Simulation summary

Task: estimate the r2SCAN+rVV10 result for the etch step (*Ge)2SiCl2 + Cl2(g) → (*Ge)SiCl3 + *GeCl (Cl2 breaking the Si-Ge back bond; once the site has reacted with 1 Cl2; Ge in place of two of the site's Si neighbours) on Si(100)-(2×1):Cl with one Cl on each dimer atom (1.18 nm² cell) (remark: includes the strain of a crowded layer).
Answer: length of the new Si-Cl bond in the product 2.07 Å and length of the new Ge-Cl bond in the product 2.26 Å

Q: What does r2SCAN+rVV10 give for the etch step (*O)2SiCl2 + Cl2(g) → (*O)SiCl3 + *OCl (Cl2 breaking the Si-O back bond) on α-quartz SiO2(0001) surface with 9.7 geminal OH groups per nm² (1.44 nm² cell)?
A: The length of the new Si-Cl bond in the product is 2.14 Å and the length of the new O-Cl bond in the product is 1.68 Å.